First-principles data

4H-carborundum, complex formed by P at the C position and Mg at the Si position, 4H polytype, charge +2, spin 3/2, on the quasi-cubic site of C and the quasi-cubic site of Si, about C3v symmetry, nucleus: C with 3 Si at 1.85 to 1.89 Å and 1 Mg at 2.09 Å, with the most spin, mean of 3 alike by DD-PBE0 on HSE06 geometries → ¹³C Fermi contact term a 14.2 MHz, anisotropic ¹³C HFC A_aniso (A∥ = A_iso + 2A_aniso) 15.9 MHz, Voronoi spin population of the atom 0.512 electrons
monoclinic zirconium oxide (P21/c), complex formed by an O monovacancy and Mg at the Zr position, charge +1, spin 1/2, on the O site with 3 Zr at a mean 2.09 Å, about C1 symmetry, nucleus: Zr with 7 O at 2.04 to 2.28 Å, 4.64 Å from the atom with the most spin by HSE06 (remark: this charge is never the stable one) → ⁹¹Zr nuclear quadrupole coupling constant (NQCC) -24.4 MHz, nuclear quadrupole coupling asymmetry η 0.37, Voronoi spin population of the atom 0.002 electrons, l = 1 component of the spin population in the atom's PAW sphere 0.001 electrons, d-orbital spin population in the atom's PAW sphere 0.001 electrons
N2 on the (100) surface of rhodium by rev-vdW-DF2 (remark: this method missed its lab check) → Ead (negative = bound) -0.74 eV, E_f (vs. NH3(g), H2(g)) 0.95 eV
amorphous Al2O3 with 7.2 F atoms/nm², C atom (bonded to H and 2 C, and to Al of the surface) of intact adsorbed MgCp2, surface coverage 0.90 nm⁻² by HSE06 ΔSCF on r2SCAN+rVV10 geometries (remark: its lab check passed, but had no case like this; one small patch, and a learned potential made the glass; the surface is metastable, as it has a lower form; partly dissociated, with a bond stretched by over 18%; a bond of the surface opens) → C 1s binding energy (referenced to the vacuum level of the adsorbate-free surface, calibrated to one measured line) 290.94 eV
Al2O3/Al0.25Ga0.75N(0001), O atom (bonded to 4 Al at 1.83 to 1.98 Å; 2.4 Å from the defect's centre; 2.7 Å into the amorphous Al2O3 from the interface at the Ga face (0001) of Al0.25Ga0.75N) at an O vacancy with added F (charge +1; 0.8 Å into the amorphous Al2O3 from the interface at the Ga face (0001) of Al0.25Ga0.75N) in a stack by PBEsol ΔSCF on HSE06 geometries (remark: atoms' shifts narrowly missed their lab check; one small model of the interface; the glass has partly ordered) → O 1s CLS vs. mean BE inside defect-free a-Al2O3 1.28 eV, ΔE_init(O 1s) relative to the mean binding energy inside defect-free a-Al2O3 1.20 eV, final-state relaxation component of the oxygen 1s photoemission shift from the average line inside the amorphous Al2O3 before the defect is introduced 0.08 eV
β-Ga2O3 (C2/m), Ti on Ga's site next to interstitial H, on the Ga site with 6 O neighbours at a mean 2.00 Å, net spin 0 μB at charge +2 and 1 μB at charge +1, in a metastable form at charge +1 by r2SCAN (remark: the pair isn't bound at some charges) → configuration coordinate displacement ΔQ for the +2/+1 transition 1.48 amu^½ Å, maximum atomic displacement between charge states +2 and +1 0.12 Å
(0001) face of β-Si3N4 bearing 6.0 NH2 and 6.0 NH per 100 Å², reaction Si-N-H* + AlMe3 → Si-N-AlMe2* + CH4 (next cycle's ligand exchange; following N-H* + SiCl4 → N-SiCl3* + HCl and then N-SiCl3* + NH3 → N-SiCl2(NH2)* + HCl and then N-SiCl2(NH2)* + NH3 → N-SiCl(NH2)2* + HCl and then N-SiCl(NH2)2* + NH3 → N-Si(NH2)3* + HCl; the grafted Si is bonded to one NH of the surface), slab area 1.50 nm² per cell by r2SCAN+rVV10 → TS bond length of the new H-C bond 1.44 Å, TS bond length of the new Al-N bond 1.91 Å, saddle-point distance R(N···H) of the bond broken in the reaction 1.34 Å, saddle-point distance R(Al···C) of the bond broken in the reaction 2.16 Å, TS imaginary frequency (lower bound) 1338 cm^-1
hexagonal niobium disilicide (P6222), Pd diffusion via vacancies, substitutional on the Nb site, paired with a Nb vacancy, chemical potentials limited by the elemental phases or spontaneous vacancy formation, competing compounds neglected by RPBE on r2SCAN geometries (remark: the same calculation in r2SCAN missed its lab check; an upper bound; diffusion in real samples may be far faster) → Ea for diffusion, equilibrium cv, Nb-rich 7.90 eV, Ea for diffusion, equilibrium cv, Si-rich 6.32 eV